Relaxed structures from a DFT study of Ga on Al's site at the Sb core of the 30° Shockley partial in AlSb (F-43m)

They can include metastable forms and reference structures, such as a clean host or a free molecule. Learned potentials proposed many of the starting structures, and made any amorphous part.

The defect in the dipole's cell (Al287GaSb288, charge -2), relaxed in r2SCAN:
576
Lattice="23.3494 -21.4254 1.0394 22.1577 21.4254 -0.9375 0 0 17.4789" pbc="T T T"
Sb 13.612 10.246 -0.398
Al 16.153 11.13 -0.261
Al 31.3 11.177 -0.333
Sb 18.729 6.682 -0.211
Sb 26.314 6.678 -0.178
Al 21.256 7.565 -0.175
Al 28.828 7.572 -0.238
Sb 21.233 10.241 -0.189
Sb 28.798 10.245 -0.242
Al 23.758 11.132 -0.184
Sb 16.181 13.813 -0.232
Al 18.721 14.698 -0.153
Al 26.287 14.707 -0.18
Sb 23.872 3.11 -0.092
Al 18.787 4.005 -0.139
Al 26.385 4.004 -0.118
Sb 23.765 13.806 -0.144
Sb 18.787 17.374 -0.059
Sb 26.326 17.378 -0.096
Al 16.456 0.442 0.026
Al 24 0.437 0.04
Al 21.328 18.281 -0.029
Sb 13.974 -0.455 0.111
Al 14.088 -3.123 0.271
Al 29.268 -3.117 0.254
Sb 31.911 -7.567 0.424
Sb 11.617 -4.066 0.445
Sb 34.461 -3.91 0.417
Al 11.657 -6.714 0.457
Al 34.442 -6.616 0.525
Sb 9.141 -7.595 0.639
Al 6.684 -3.125 0.779
Al 37.022 -3.065 0.913
Sb 6.802 -0.45 0.98
Al 4.329 0.459 1.027
Sb 44.872 -0.463 1.19
Al 42.383 0.448 1.245
Sb 4.627 3.128 1.327
Sb 37.187 -0.404 1.37
Al 7.212 3.966 1.416
Sb 7.25 6.661 1.508
Al 37.577 4.083 1.617
Sb 37.621 6.744 1.655
Al 9.799 7.531 1.702
Sb 35.069 3.263 1.809
Al 32.587 7.639 1.802
Sb 32.567 10.298 1.826
Al 12.343 11.167 1.762
Sb 10.272 -0.575 1.894
Sb 12.436 3.035 1.851
Sb 14.907 6.673 1.87
Sb 30.096 6.69 1.938
Sb 17.43 10.244 1.937
Al 14.944 3.986 1.956
Al 30.158 4.013 2.003
Sb 22.527 6.673 2.017
Al 17.44 7.564 1.96
Al 25.047 7.564 2.007
Sb 25.017 10.237 1.997
Al 19.963 11.131 1.994
Al 27.535 11.132 1.952
Sb 19.982 13.809 2.034
Sb 27.53 13.801 1.99
Sb 32.738 -0.452 2.118
Sb 20.072 3.115 2.066
Sb 27.654 3.112 2.069
Al 22.592 3.999 2.08
Al 22.513 14.704 2.051
Sb 22.57 17.38 2.145
Al 25.102 18.289 2.116
Sb 25.303 -0.458 2.218
Al 20.204 0.443 2.227
Al 27.812 0.439 2.18
Sb 17.691 -0.443 2.256
Ga 12.648 0.378 2.276
Sb 20.397 -18.297 2.399
Al 22.921 -17.394 2.367
Sb 22.994 -14.716 2.446
Al 22.99 -6.688 2.447
Sb 22.928 -4.015 2.371
Al 17.847 -3.114 2.386
Al 25.449 -3.13 2.379
Al 17.974 -13.8 2.505
Al 25.525 -13.827 2.461
Sb 17.978 -11.13 2.527
Sb 25.549 -11.149 2.486
Al 28.085 -10.27 2.536
Al 20.495 -10.246 2.482
Sb 20.471 -7.573 2.459
Sb 28.074 -7.589 2.502
Al 15.405 -6.678 2.531
Sb 15.344 -4.008 2.467
Sb 30.563 -4.013 2.48
Al 33.088 -3.076 2.532
Al 30.606 -6.692 2.583
Al 10.373 -3.092 2.631
Al 35.05 0.724 2.617
Sb 33.168 -11.19 2.693
Al 12.924 -10.234 2.651
Sb 12.893 -7.565 2.659
Sb 35.714 -7.558 2.743
Al 7.883 -6.719 2.847
Sb 7.902 -4.067 2.925
Al 38.263 -6.702 2.982
Sb 38.321 -4.021 3.073
Al 40.885 -3.144 3.175
Sb 3.109 -0.453 3.228
Al 8.215 0.412 3.177
Al 0.611 0.452 3.3
Sb 41.138 -0.474 3.41
Al 38.645 0.399 3.509
Sb 8.485 3.075 3.623
Sb 38.8 3.1 3.75
Al 36.362 7.633 3.85
Al 11.064 3.895 3.949
Sb 11.074 6.607 3.923
Al 33.867 4.189 4.003
Sb 33.827 6.829 3.993
Al 13.604 7.546 4.03
Sb 13.611 10.246 3.974
Al 31.311 11.158 4.036
Al 28.833 7.578 4.128
Sb 28.799 10.249 4.127
Al 16.15 11.135 4.11
Sb 16.174 13.821 4.142
Sb 16.252 3.108 4.177
Sb 31.425 3.113 4.174
Al 18.781 3.997 4.234
Al 26.384 4.002 4.247
Sb 18.722 6.675 4.16
Sb 26.32 6.676 4.188
Al 21.251 7.561 4.195
Sb 21.231 10.237 4.18
Al 23.757 11.131 4.186
Sb 23.768 13.806 4.226
Al 18.716 14.701 4.221
Al 26.292 14.705 4.192
Al 31.519 0.416 4.327
Sb 23.874 3.109 4.273
Sb 18.775 17.378 4.322
Sb 26.338 17.381 4.281
Al 21.316 18.283 4.343
Sb 21.521 -0.452 4.4
Sb 29.022 -0.46 4.408
Al 16.39 0.439 4.432
Al 24.027 0.437 4.388
Sb 24.171 -18.292 4.543
Al 21.649 -3.123 4.541
Sb 13.873 -0.459 4.534
Al 19.145 -17.4 4.6
Al 26.717 -17.398 4.556
Sb 26.788 -14.717 4.647
Al 21.736 -13.825 4.637
Sb 24.261 -7.583 4.64
Al 19.201 -6.684 4.64
Sb 19.138 -4.013 4.565
Sb 26.732 -4.027 4.586
Al 29.256 -3.123 4.629
Sb 19.216 -14.72 4.671
Al 29.334 -13.843 4.718
Sb 29.363 -11.154 4.735
Sb 21.754 -11.147 4.663
Al 24.279 -10.259 4.666
Al 16.716 -10.242 4.718
Sb 16.688 -7.575 4.697
Al 26.79 -6.702 4.672
Al 14.077 -3.124 4.66
Sb 14.204 -11.134 4.802
Sb 31.915 -7.563 4.793
Sb 34.479 -3.908 4.781
Al 31.903 -10.261 4.852
Al 11.626 -6.661 4.859
Al 34.449 -6.615 4.891
Sb 11.569 -3.979 4.863
Sb 9.134 -7.605 5.013
Al 6.707 -3.145 5.153
Al 35.105 0.724 5.232
Al 37.061 -3.099 5.261
Sb 6.911 -0.468 5.348
Al 4.413 0.453 5.415
Sb 44.83 -0.459 5.565
Al 42.33 0.449 5.641
Sb 37.415 -0.471 5.718
Sb 4.632 3.13 5.7
Al 7.197 4.002 5.784
Al 37.602 4.086 5.949
Sb 7.247 6.686 5.879
Sb 37.628 6.747 6.008
Sb 35.112 3.24 6.131
Al 9.798 7.539 6.072
Al 12.342 11.17 6.133
Sb 12.39 3.036 6.222
Sb 14.895 6.656 6.243
Al 32.58 7.64 6.206
Sb 32.566 10.296 6.213
Al 14.933 3.966 6.329
Al 30.147 4.014 6.34
Sb 30.089 6.69 6.307
Al 17.432 7.553 6.329
Sb 17.425 10.235 6.304
Al 27.534 11.122 6.325
Sb 20.083 3.114 6.432
Sb 27.645 3.111 6.438
Al 22.601 4 6.448
Sb 22.53 6.673 6.385
Al 25.05 7.561 6.373
Sb 25.015 10.233 6.366
Al 19.96 11.123 6.362
Sb 19.981 13.801 6.4
Sb 27.522 13.79 6.367
Al 22.511 14.699 6.419
Sb 32.954 -0.391 6.472
Sb 22.567 17.375 6.509
Al 25.095 18.288 6.485
Sb 17.761 -0.457 6.578
Sb 25.274 -0.463 6.598
Al 20.256 0.444 6.569
Al 27.77 0.437 6.576
Al 22.915 -17.394 6.738
Sb 22.925 -4.018 6.739
Al 17.873 -3.127 6.745
Al 25.444 -3.133 6.749
Sb 20.386 -18.296 6.772
Sb 22.991 -14.716 6.816
Al 25.523 -13.824 6.831
Sb 20.47 -7.575 6.826
Al 22.989 -6.69 6.816
Sb 15.376 -4.036 6.818
Sb 30.588 -3.991 6.844
Al 12.64 0.403 6.777
Al 17.979 -13.8 6.867
Sb 17.979 -11.131 6.893
Sb 25.55 -11.144 6.856
Al 28.087 -10.263 6.91
Al 20.496 -10.247 6.85
Sb 28.083 -7.58 6.873
Al 15.425 -6.704 6.89
Al 33.118 -3.041 6.889
Al 12.936 -10.28 6.998
Sb 12.923 -7.623 6.982
Al 30.617 -6.676 6.951
Sb 33.167 -11.185 7.064
Sb 35.709 -7.555 7.115
Al 7.877 -6.748 7.225
Al 10.383 -3.255 7.179
Sb 7.87 -4.093 7.327
Al 38.256 -6.697 7.363
Sb 38.301 -4.014 7.469
Al 40.862 -3.132 7.553
Sb 3.104 -0.453 7.568
Al 0.614 0.456 7.639
Al 8 0.456 7.638
Sb 41.044 -0.454 7.816
Sb 10.381 -0.663 7.873
Al 38.542 0.48 7.96
Sb 8.458 3.098 7.992
Sb 38.78 3.155 8.133
Al 36.367 7.607 8.216
Al 11.056 3.905 8.339
Al 33.863 4.061 8.347
Sb 11.065 6.613 8.297
Sb 13.609 10.244 8.342
Sb 33.852 6.731 8.351
Al 13.601 7.545 8.402
Al 31.298 11.153 8.411
Sb 16.275 3.107 8.542
Sb 31.388 3.136 8.533
Sb 18.73 6.681 8.528
Al 28.827 7.563 8.501
Sb 28.794 10.233 8.499
Al 16.15 11.127 8.478
Sb 16.178 13.81 8.507
Al 31.6 0.473 8.616
Sb 23.876 3.108 8.645
Al 18.796 4.006 8.598
Al 26.386 4.001 8.62
Sb 26.313 6.674 8.56
Al 21.258 7.564 8.563
Sb 21.231 10.239 8.55
Al 23.756 11.129 8.556
Sb 23.76 13.803 8.598
Al 18.718 14.697 8.585
Al 26.281 14.699 8.567
Sb 29.093 -0.451 8.744
Sb 18.78 17.373 8.678
Sb 26.309 17.372 8.656
Al 21.318 18.281 8.707
Sb 14.106 -0.494 8.85
Sb 21.514 -0.454 8.778
Al 16.563 0.445 8.77
Al 24.015 0.435 8.769
Sb 24.171 -18.291 8.911
Al 26.715 -17.395 8.93
Sb 19.144 -4.019 8.936
Al 21.652 -3.126 8.912
Al 19.143 -17.391 8.976
Sb 19.211 -14.712 9.043
Sb 26.786 -14.716 9.015
Al 21.733 -13.821 9.008
Sb 21.754 -11.143 9.033
Al 24.28 -10.255 9.036
Sb 24.264 -7.578 9.009
Al 19.202 -6.691 9.011
Al 26.794 -6.696 9.041
Sb 26.74 -4.019 8.954
Al 14.138 -3.174 9.021
Al 29.267 -3.119 8.992
Al 29.333 -13.846 9.101
Sb 29.361 -11.157 9.111
Al 16.713 -10.257 9.088
Sb 16.691 -7.589 9.07
Sb 14.201 -11.156 9.171
Al 31.9 -10.262 9.224
Sb 31.91 -7.563 9.164
Al 11.69 -6.857 9.221
Sb 11.705 -4.232 9.233
Sb 34.461 -3.908 9.156
Al 34.442 -6.614 9.265
Sb 9.139 -7.62 9.388
Al 6.662 -3.135 9.538
Al 37.022 -3.063 9.651
Sb 6.727 -0.454 9.781
Al 4.269 0.47 9.814
Sb 44.857 -0.462 9.908
Al 42.371 0.451 9.973
Sb 37.187 -0.402 10.106
Sb 4.612 3.134 10.081
Al 7.195 3.974 10.189
Sb 7.244 6.665 10.261
Al 37.576 4.084 10.356
Sb 37.618 6.745 10.394
Sb 35.068 3.263 10.548
Al 9.793 7.535 10.452
Al 32.586 7.624 10.543
Al 12.341 11.167 10.503
Sb 12.441 3.058 10.578
Sb 14.911 6.674 10.61
Sb 32.571 10.28 10.568
Al 14.966 3.991 10.695
Al 30.157 4.006 10.744
Sb 30.093 6.681 10.678
Al 17.444 7.564 10.7
Al 25.05 7.564 10.746
Sb 17.428 10.244 10.676
Sb 25.017 10.236 10.737
Al 19.961 11.129 10.733
Al 27.536 11.126 10.693
Sb 27.53 13.794 10.733
Sb 20.085 3.116 10.803
Sb 27.652 3.109 10.809
Al 22.602 4.003 10.817
Sb 22.531 6.676 10.755
Sb 19.975 13.806 10.773
Al 22.504 14.7 10.792
Sb 10.444 -0.685 10.858
Sb 32.736 -0.451 10.859
Al 27.81 0.436 10.921
Sb 22.549 17.374 10.884
Al 25.074 18.284 10.863
Sb 17.785 -0.456 10.983
Sb 25.302 -0.459 10.959
Al 12.843 0.426 10.998
Al 20.271 0.447 10.959
Sb 20.392 -18.294 11.138
Al 22.916 -17.39 11.107
Sb 22.929 -4.015 11.111
Al 17.89 -3.129 11.121
Al 25.45 -3.13 11.119
Sb 22.99 -14.713 11.185
Al 17.973 -13.802 11.244
Al 25.521 -13.825 11.202
Sb 25.546 -11.147 11.227
Al 20.494 -10.247 11.221
Sb 20.471 -7.574 11.2
Sb 28.072 -7.588 11.245
Al 22.99 -6.689 11.186
Sb 15.399 -4.045 11.206
Sb 30.561 -4.012 11.22
Sb 17.977 -11.133 11.268
Al 28.082 -10.269 11.284
Al 15.435 -6.714 11.266
Al 30.604 -6.691 11.324
Al 33.087 -3.076 11.272
Sb 33.165 -11.188 11.435
Al 12.95 -10.317 11.388
Sb 12.95 -7.672 11.398
Al 10.431 -3.31 11.39
Al 35.05 0.724 11.357
Sb 35.712 -7.558 11.482
Al 7.885 -6.733 11.594
Al 38.261 -6.702 11.721
Sb 7.894 -4.075 11.678
Sb 38.318 -4.021 11.811
Al 40.881 -3.143 11.913
Al 8.176 0.372 11.947
Sb 3.021 -0.459 11.971
Al 0.547 0.46 12.035
Sb 41.136 -0.473 12.144
Al 38.643 0.402 12.247
Sb 8.516 3.036 12.358
Sb 38.796 3.103 12.492
Al 36.367 7.62 12.601
Al 11.091 3.888 12.714
Al 33.866 4.186 12.745
Sb 11.077 6.601 12.662
Sb 33.828 6.824 12.736
Sb 13.611 10.245 12.712
Al 13.607 7.547 12.771
Al 16.149 11.135 12.85
Al 31.31 11.149 12.775
Sb 16.274 3.112 12.915
Sb 31.424 3.111 12.916
Sb 18.731 6.681 12.898
Sb 26.319 6.675 12.929
Al 21.258 7.565 12.934
Al 28.832 7.574 12.868
Sb 21.233 10.24 12.919
Sb 28.799 10.243 12.867
Al 23.758 11.131 12.926
Sb 16.171 13.82 12.881
Al 26.286 14.704 12.932
Sb 23.875 3.11 13.014
Al 18.796 4.006 12.969
Al 26.384 4.001 12.988
Sb 23.765 13.805 12.964
Al 18.712 14.7 12.962
Sb 26.329 17.375 13.013
Al 16.502 0.444 13.138
Al 24.035 0.438 13.136
Al 31.517 0.415 13.069
Sb 18.767 17.377 13.062
Al 21.305 18.282 13.086
Sb 14.028 -0.473 13.228
Sb 21.532 -0.451 13.158
Sb 29.018 -0.46 13.151
Sb 24.158 -18.289 13.286
Al 19.14 -17.397 13.341
Al 26.705 -17.392 13.311
Sb 19.15 -4.015 13.318
Sb 26.729 -4.024 13.329
Al 21.657 -3.123 13.287
Sb 19.212 -14.717 13.414
Sb 26.782 -14.713 13.389
Al 21.732 -13.822 13.379
Sb 21.75 -11.144 13.406
Al 24.275 -10.257 13.408
Sb 24.258 -7.581 13.382
Al 19.207 -6.686 13.386
Al 26.787 -6.7 13.414
Al 14.118 -3.149 13.374
Al 29.254 -3.123 13.371
Al 29.333 -13.853 13.478
Sb 29.363 -11.161 13.482
Al 16.719 -10.247 13.465
Sb 16.697 -7.58 13.452
Sb 31.914 -7.564 13.533
Sb 34.478 -3.909 13.521
Sb 14.213 -11.152 13.567
Al 31.901 -10.263 13.596
Al 11.676 -6.777 13.573
Al 34.448 -6.616 13.632
Sb 11.661 -4.133 13.581
Sb 9.146 -7.617 13.752
Al 6.684 -3.118 13.897
Al 37.061 -3.099 14.001
Al 35.108 0.722 13.973
Sb 6.793 -0.446 14.101
Al 4.321 0.459 14.138
Sb 44.805 -0.46 14.313
Al 42.312 0.449 14.385
Sb 4.629 3.125 14.44
Sb 37.419 -0.472 14.459
Al 7.225 3.933 14.549
Sb 7.256 6.637 14.621
Al 37.602 4.086 14.697
Sb 37.628 6.747 14.765
Al 9.8 7.523 14.817
Sb 10.292 -0.617 14.913
Sb 35.112 3.239 14.873
Al 32.58 7.643 14.948
Al 12.341 11.166 14.872
Sb 12.439 3.04 14.957
Sb 14.91 6.672 14.979
Sb 30.089 6.691 15.048
Sb 17.43 10.243 15.043
Sb 32.568 10.298 14.955
Al 14.953 3.986 15.067
Al 30.147 4.015 15.082
Sb 22.532 6.676 15.125
Al 17.442 7.563 15.068
Al 25.052 7.565 15.114
Sb 25.019 10.238 15.106
Al 19.963 11.128 15.102
Al 27.538 11.132 15.062
Sb 19.982 13.804 15.139
Sb 27.534 13.801 15.1
Sb 32.956 -0.391 15.212
Sb 20.083 3.118 15.175
Sb 27.644 3.112 15.179
Al 22.601 4.002 15.189
Al 22.51 14.7 15.158
Sb 22.565 17.375 15.247
Al 25.092 18.286 15.22
Sb 17.755 -0.448 15.347
Al 20.251 0.447 15.325
Al 27.768 0.438 15.322
Sb 25.27 -0.461 15.35
Al 12.667 0.374 15.372
Sb 20.378 -18.296 15.513
Al 22.906 -17.391 15.481
Sb 22.923 -4.015 15.489
Al 17.87 -3.12 15.49
Al 25.442 -3.131 15.494
Sb 22.987 -14.713 15.557
Al 17.978 -13.797 15.613
Al 25.519 -13.822 15.574
Sb 17.977 -11.128 15.644
Sb 25.549 -11.142 15.596
Al 20.494 -10.244 15.596
Sb 20.467 -7.572 15.577
Sb 28.083 -7.579 15.612
Al 15.422 -6.689 15.635
Al 22.987 -6.688 15.561
Sb 15.373 -4.019 15.573
Sb 30.588 -3.991 15.585
Al 33.118 -3.041 15.63
Al 28.086 -10.262 15.651
Al 30.617 -6.676 15.691
Al 10.394 -3.123 15.737
Sb 33.167 -11.197 15.803
Al 12.939 -10.276 15.759
Sb 12.927 -7.622 15.757
Sb 35.709 -7.558 15.855
Al 7.887 -6.715 15.955
Sb 7.904 -4.061 16.04
Al 38.255 -6.698 16.103
Sb 38.301 -4.016 16.21
Al 40.862 -3.134 16.297
Sb 3.073 -0.457 16.311
Al 8.265 0.34 16.331
Al 0.595 0.457 16.386
Sb 41.046 -0.456 16.568
Al 38.544 0.476 16.706
Sb 8.515 3.025 16.743
Sb 38.781 3.151 16.876
Sb 11.079 6.6 17.034
Al 36.363 7.623 16.969
Al 11.082 3.885 17.079
Al 33.865 4.065 17.088
Sb 33.852 6.736 17.094
Al 13.605 7.548 17.139
Sb 16.266 3.113 17.284
Sb 31.389 3.139 17.274
Al 31.603 0.475 17.355
Sb 21.493 -0.45 17.538
Sb 29.096 -0.45 17.484
Sb 24.171 -18.29 17.647
Al 19.142 -17.392 17.719
Al 26.716 -17.395 17.666
Sb 19.128 -4.009 17.69
Sb 26.741 -4.017 17.694
Al 21.64 -3.122 17.659
Sb 19.213 -14.713 17.786
Sb 26.788 -14.716 17.753
Al 29.339 -13.856 17.829
Al 21.734 -13.821 17.75
Sb 29.364 -11.164 17.843
Sb 21.755 -11.143 17.775
Al 24.28 -10.255 17.777
Al 16.707 -10.242 17.835
Sb 16.678 -7.571 17.823
Sb 24.266 -7.578 17.75
Al 19.192 -6.682 17.759
Al 26.795 -6.694 17.78
Sb 14.194 -11.135 17.938
Al 31.902 -10.266 17.961
